Calculated properties

When Al5 Ba5 Bi1 [P6̄m2, #187] is calculated with r²SCAN, the volume is 32.8 Å³ per atom.
When In5 Pt1 [I4/mcm, #140] is calculated with r²SCAN, the volume is 23.1 Å³ per atom.
We ran r²SCAN on Ba1 Ge1 O3 [P1̄, #2] and found that its volume is 18.2 Å³ per atom.
When C15H16Br2Cl2O4V [P2/c] is calculated with r²SCAN+rVV10, the volume is 10.7 Å³ per atom.
We ran r²SCAN+rVV10 on C₃₂H₂₄Br₄N₈O₁₀Zn [P1̄, #2] and found that its volume is 10.5 Å³ per atom.
When Ni3 Pt3 Rh2 [Immm, #71] is calculated with r²SCAN, the volume is 13.4 Å³ per atom.
When Cs2NiPu3O12 [P-1] is calculated with r²SCAN+U, the volume is 17.2 Å³ per atom.
We ran r²SCAN on Co10 Cr1 Ge5 Mn4 [R3̄m, #166] and found that its volume is 11.5 Å³ per atom.
When Al1 Pd1 Zr1 [P6̄2m, #189] is calculated with r²SCAN, the volume is 17.7 Å³ per atom.
We ran r²SCAN on Sc2Pt3In5 [Cmc21] and found that its volume is 20.5 Å³ per atom.
We ran r²SCAN on Al2 Mg1 Ni9 [P4/mmm, #123] and found that its volume is 11.2 Å³ per atom.
We ran r²SCAN+rVV10 on K4 Pa1 S8 Y3 [R3̄m, #166] and found that its volume is 25.6 Å³ per atom.